the aqueous equilibrium [Ni(H2O)6]²⁺ + NO2⁻ ⇌ [Ni(NO2)(H2O)4]⁺ + 2 H2O, ligand, in any protonation state: nitrite
functional: r²SCAN-D4/SMD//B3LYP-D4 with 12 explicit outer waters
remark: the same calculation in ωB97M-V/SMD missed its lab check; the method's mean absolute error on like measurements is 1.9 log units
base-10 logarithm of the binding constant K at 25 °C: 3.5

aqueous complex formation ([Ru(H2O)6]^2+ + C3H3N2^- = [Ru(C3H4N2)(OH)(H2O)4]^+ + H2O), ligand, in any protonation state: pyrazole
functional: ωB97M-V/SMD//B3LYP-D4 with 12 explicit outer waters
remark: this method missed its lab check; the method's mean absolute error on like measurements is 1.8 log units; a structure keeps a stray imaginary mode
base-10 logarithm of the binding constant K at 25 °C: 14.1
Δ_rG⦵(25 °C): -80.3 kJ/mol

reaction [CeF(H2O)7]³⁺ + F⁻ ⇌ [CeF2(H2O)6]²⁺ + H2O in aqueous solution
functional: r²SCAN-D4/SMD//B3LYP-D4 with 12 explicit outer waters
remark: the same calculation in ωB97M-V/SMD missed its lab check; the method's mean absolute error on like measurements is 1.9 log units
base-10 logarithm of the binding constant K at 25 °C: 6.5

the aqueous equilibrium [WCl5(H2O)] + Cl⁻ ⇌ [WCl6]⁻ + H2O
functional: PBE0-D3(BJ)/SMD//B3LYP-D4 with no outer waters
remark: the same calculation in ωB97M-V/SMD missed its lab check; the method's mean absolute error on like measurements is 8.8 log units; a structure keeps a stray imaginary mode
base-10 logarithm of the binding constant K at 25 °C: 11.8

[Bi(H2O)8]^3+ + NH3 <=> [Bi(NH3)(H2O)7]^3+ + H2O (aqueous)
functional: ωB97M-V/SMD//B3LYP-D4 with 12 explicit outer waters plus a DLPNO-CCSD(T) correction found without them
remark: the same calculation in ωB97M-V/SMD missed its lab check; the method's mean absolute error on like measurements is 2.3 log units
base-10 logarithm of the binding constant K at 25 °C: 6.4

[Cd(H2O)7]²⁺(aq) + Cl⁻(aq) ⇌ [CdCl(H2O)5]⁺(aq) + 2 H2O
functional: ωB97M-V/C-PCM//B3LYP-D4 with no outer waters
remark: the same calculation in ωB97M-V/SMD missed its lab check
base-10 logarithm of the binding constant K at 25 °C: 9.8

aqueous equilibrium [Cu(SO4)(H2O)3]⁻ + SO4²⁻ ⇌ [Cu(SO4)2]³⁻ + 3 H2O, ligand, in any protonation state: sulfate
functional: ωB97M-V/SMD//B3LYP-D4 with no outer waters
remark: this method missed its lab check; the method's mean absolute error on like measurements is 8.1 log units
base-10 logarithm of the binding constant K at 25 °C: 4.8
Δ_rG⦵(25 °C): -27.2 kJ/mol

aqueous equilibrium [Cu(SO4)(H2O)2]⁻ + SO4²⁻ ⇌ [Cu(SO4)2]³⁻ + 2 H2O, ligand, in any protonation state: sulfate
functional: ωB97M-V/SMD//B3LYP-D4 with 12 explicit outer waters
remark: this method missed its lab check; the method's mean absolute error on like measurements is 1.8 log units
base-10 logarithm of the binding constant K at 25 °C: -3.0
Δ_rG⦵(25 °C): 17.3 kJ/mol